First-principles data

With rVV10, we obtain for a (10-10)-oriented MoC surface (P63/mmc, no. 194) (film thickness 12.6 Å) a density of electronic states g(E) within roughly 0.2 eV on either side of the Fermi level of 0.391 states/eV per atom.
With r2SCAN meta-GGA, we obtain for a (100) slab of YMnAl (thickness: approx. 10 Å, indexing: ordered cell, substitution: Pb for outermost Al) a density of electronic states g(E) within roughly 0.2 eV on either side of the Fermi level of 0.803 states/eV per atom, a spin polarisation near the Fermi level of -5.99 % and a maximum spin magnetic moment on a single atom of 3.616 Bohr magnetons.
With PW91, we obtain for the (001) surface of SeS (P4/mmm) (11.0 Å film) a density of electronic states g(E) within roughly 0.2 eV on either side of the Fermi level of 0.436 states/eV per atom.
With r2SCAN meta-GGA, we obtain for the (110) surface of Li3In (Fm-3m) (9.4 Å film) (remark: doubtful) a density of electronic states g(E) within roughly 0.2 eV on either side of the Fermi level of 0.409 states/eV per atom.
With GGA-PBEsol, we obtain for a (100)-oriented Ru5Rh surface (C2/m, no. 12) (film thickness 6.5 Å) a density of electronic states g(E) within roughly 0.2 eV on either side of the Fermi level of 0.982 states/eV per atom.
Calculations on a (10-10)-oriented NiAs-type NiBi surface (P63/mmc, no. 194) (film thickness 3.6 Å) with DFT-LDA yield a density of electronic states g(E) within roughly 0.2 eV on either side of the Fermi level of 1.342 states/eV per atom.
Calculations on a (100)-oriented Ca2CuO2Cl2 surface (I4/mmm, no. 139) (film thickness 5.7 Å) with GGA-PBE yield a density of electronic states g(E) within roughly 0.2 eV on either side of the Fermi level of 0.305 states/eV per atom.
Calculations on TaVP2 (Imm2, no. 44) with optB86b-vdW (remark: doubtful) yield a density of electronic states g(E) within roughly 0.2 eV on either side of the Fermi level of 0.228 states/eV per atom.
Calculations on the (100) surface of TiSi (Cmmm) (5.4 Å film) with DFT-LDA (remark: doubtful) yield a density of electronic states g(E) within roughly 0.2 eV on either side of the Fermi level of 0.918 states/eV per atom.
With DFT-LDA, we obtain for a (11-20)-oriented AuAg3 surface (R-3m, no. 166) (film thickness 7.2 Å) (remark: doubtful) a density of electronic states g(E) within roughly 0.2 eV on either side of the Fermi level of 0.315 states/eV per atom.
Calculations on a (110)-oriented IrTe2 surface (C2/m, no. 12) (film thickness 9.3 Å) with r2SCAN meta-GGA yield a density of electronic states g(E) within roughly 0.2 eV on either side of the Fermi level of 0.480 states/eV per atom.
With GGA-PBE, we obtain for a (010) slab of HfWO4 (~10 Å thick ({110} of the parent tetragonal lattice), outermost O replaced by S) a density of electronic states g(E) within roughly 0.2 eV on either side of the Fermi level of 0.603 states/eV per atom.
Calculations on Sn4As3 (R-3m, no. 166) with r2SCAN meta-GGA (remark: doubtful) yield a density of electronic states g(E) within roughly 0.2 eV on either side of the Fermi level of 0.293 states/eV per atom.
With r2SCAN meta-GGA, we obtain for the (100) surface of ThBi2 (P4/nmm) (6.8 Å film) a density of electronic states g(E) within roughly 0.2 eV on either side of the Fermi level of 0.848 states/eV per atom.
With r2SCAN meta-GGA, we obtain for a (001)-oriented HfTa2Si6 surface (C222, no. 21) (film thickness 13.3 Å) a density of electronic states g(E) within roughly 0.2 eV on either side of the Fermi level of 0.452 states/eV per atom.
With GGA-PBE, we obtain for a (010)-oriented RuGeO4 surface (Cmmm, no. 65) (film thickness 9.5 Å) a density of electronic states g(E) within roughly 0.2 eV on either side of the Fermi level of 0.561 states/eV per atom.
Calculations on a (10-10)-oriented AuAg surface (R-3m, no. 166) (film thickness 6.8 Å) with revPBE yield a density of electronic states g(E) within roughly 0.2 eV on either side of the Fermi level of 0.326 states/eV per atom.
Calculations on an atomically thin sheet of CrSbS3 (P3m1, no. 156) (1-layer-thick film) with rev-vdW-DF2 yield a density of electronic states g(E) within roughly 0.2 eV on either side of the Fermi level of 0.462 states/eV per atom, a spin polarisation near the Fermi level of 92.97 % and a maximum spin magnetic moment on a single atom of 2.874 Bohr magnetons.
Calculations on a (11-20)-oriented IrPd surface (R-3m, no. 166) (film thickness 8.2 Å) with GGA-PBE yield a density of electronic states g(E) within roughly 0.2 eV on either side of the Fermi level of 1.472 states/eV per atom.
With GGA-PBE, we obtain for the (11-20) surface of Si2CGe (R3m) (6.9 Å film) a density of electronic states g(E) within roughly 0.2 eV on either side of the Fermi level of 0.290 states/eV per atom.
Calculations on a (110)-oriented PtSn4 surface (Ccce, no. 68) (film thickness 8.5 Å) with GGA-PBEsol yield a density of electronic states g(E) within roughly 0.2 eV on either side of the Fermi level of 0.483 states/eV per atom.
Calculations on a (11-20)-oriented GeSi4C surface (P3m1, no. 156) (film thickness 7.2 Å) with GGA-PBEsol yield a density of electronic states g(E) within roughly 0.2 eV on either side of the Fermi level of 0.241 states/eV per atom.
With DFT-LDA, we obtain for a (0001) slab of Mg3Sn (about 10 Å thick, with cadmium in place of the outermost magnesium) a density of electronic states g(E) within roughly 0.2 eV on either side of the Fermi level of 0.386 states/eV per atom.
With r2SCAN meta-GGA, we obtain for a (100) slab of SnBi (about 9 Å thick, with lead in place of the outermost tin) (remark: doubtful) a density of electronic states g(E) within roughly 0.2 eV on either side of the Fermi level of 0.435 states/eV per atom.
With DFT-LDA, we obtain for NiFe (R-3m, no. 166) a density of electronic states g(E) within roughly 0.2 eV on either side of the Fermi level of 0.962 states/eV per atom, an avg. Fermi velocity vF of 3.391 10⁵ m/s, a spin polarisation near the Fermi level of -38.18 % and a maximum spin magnetic moment on a single atom of 2.369 Bohr magnetons. When Fe0.5Ni0.5 (alloy, Fm-3m) is measured, the ordered moment is 2.6 μB (for Fe, neutron diffraction and magnetometry).
With vdW-DF-cx, we obtain for CoB (Pnma, no. 62) (remark: doubtful) a density of electronic states g(E) within roughly 0.2 eV on either side of the Fermi level of 0.170 states/eV per atom.
Calculations on Hf2Ta3 (C2/m) with GGA-PBEsol yield a density of electronic states g(E) within roughly 0.2 eV on either side of the Fermi level of 1.304 states/eV per atom.
With GGA-PBEsol, we obtain for HfWC (P3m1) a density of electronic states g(E) within roughly 0.2 eV on either side of the Fermi level of 0.358 states/eV per atom, an avg. Fermi velocity vF of 2.234 10⁵ m/s, a shear modulus (VRH average) of 115.6 GPa, an E_VRH of 300.7 GPa, an elastic modulus C11 of 441.3 GPa and an elastic modulus C12 of 163.2 GPa.
Calculations on the (001) surface of ScZr2C3 (I4/mmm) (6.9 Å film) with DFT-LDA yield a density of electronic states g(E) within roughly 0.2 eV on either side of the Fermi level of 0.471 states/eV per atom.
With r2SCAN meta-GGA, we obtain for LuNi2B2C (I4/mmm) a density of electronic states g(E) within roughly 0.2 eV on either side of the Fermi level of 0.495 states/eV per atom.
With r2SCAN+rVV10, we obtain for the (100) surface of LaNi2P2 (I4/mmm) (7.9 Å film) a density of electronic states g(E) within roughly 0.2 eV on either side of the Fermi level of 0.694 states/eV per atom.
Calculations on a (100)-oriented β-ThNi2P2 surface (film thickness 10.2 Å) with optB86b-vdW yield a density of electronic states g(E) within roughly 0.2 eV on either side of the Fermi level of 0.542 states/eV per atom.